DFT results

Within PET-OMAD-S (machine-learned potential), cesium vanadium arsenide (CsVAs<sub>2</sub>) [#227] (remark: without LO-TO splitting) is found to have a highest-frequency Γ mode without LO–TO splitting of 377 cm^-1.

Within LDA, the Ti-Al compound Ti<sub>4</sub>Al<sub>3</sub> [#139] is found to have a density of states N(E) averaged over approximately E<sub>F</sub> ± 0.2 eV of 1.058 states/eV per atom.

Within r2SCAN-L, the Zr-Cu-Al compound ZrCuAl<sub>5</sub> [#123] is found to have a formation enthalpy of -0.29 eV atom⁻¹.

cesium silver rhodium chloride (Cs<sub>2</sub>AgRhCl<sub>6</sub>) [#164] was studied in r2SCAN, where its mass density equals 3.878 g/cm3, its average nearest-neighbor distance equals 2.658 angstrom, its lattice parameter a equals 7.215 angstrom, its unit-cell parameter c equals 6.547 angstrom and its ⟨d<sub>NN</sub>⟩ (Ag site, 6-fold coordination) equals 2.731 angstrom.

Bi4Al3GaO12 [P-1] was studied in PBEsol, where its total (electronic + ionic) dielectric constant equals 207.9.

Within PBEsol, BaSrCaFeO<sub>6</sub> [#216] is found to have a formation enthalpy of -2.23 eV atom⁻¹.

Within PET-OMAD-S (machine-learned potential), the Au-Hg compound Au<sub>3</sub>Hg<sub>2</sub> [#139] is found to have a formation enthalpy of 0.04 eV atom⁻¹.

Within HSE06, SiGe [P3m1] (at 6 GPa) is found to have a lowest ω<sub>opt</sub>(Γ) (< 0 if imaginary) of 60.09 cm^-1.

MnGe4S2Se3 [R3m] was studied in HSE06 (remark: not the ground state), where its reciprocal of the direction-averaged inverse hole effective mass equals 0.520 m0 and its largest local spin magnetic moment μ<sub>spin</sub> equals 4.535 μB.

sodium silver chloride (NaAg<sub>4</sub>Cl<sub>5</sub>) [#139] (ε = +1.5% along [001], all other strain components zero) was studied in PBEsol, where its calculated band gap equals 0.90 eV.

Within r2SCAN, hafnium nickel germanide (Hf<sub>6</sub>NiGe<sub>2</sub>) [#189] (uniaxial [0001] strain of +0.5%) is found to have a lowest ω<sub>opt</sub>(Γ) (< 0 if imaginary) of 97.77 cm^-1.

Within HSE06, CuHg<sub>2</sub>GaTe<sub>3</sub>S [#8] is found to have an average volume per atom of 28.8 Å^3/atom.

As measured, MgGeO3 (phase not stated) has a formation enthalpy of -1208.3 kJ/mol (298 K). Within LAK, post-perovskite MgGeO3 [Cmcm] (remark: doubtful: it includes the strain energy of another functional's geometry) is found to have a formation enthalpy of -2.27 eV atom⁻¹.

the Ta-Pd-In compound TaPd<sub>2</sub>In [#123] was studied in HISS, where its density of states N(E) averaged over approximately E<sub>F</sub> ± 0.2 eV equals 0.575 states/eV per atom and its mean magnitude of the group velocity on the Fermi surface equals 5.645 10⁵ m/s.

Within HSE06+D3(BJ), TaMo<sub>3</sub>Se<sub>7</sub>Te [#156] (at 3 GPa) is found to have a density of states N(E) averaged over approximately E<sub>F</sub> ± 0.4 eV of 0.178 states/eV per atom.

the Ti-Cu-Zn compound Ti<sub>2</sub>CuZn [#65] was studied in r2SCAN+rVV10, where its average volume per atom equals 14.8 Å^3/atom.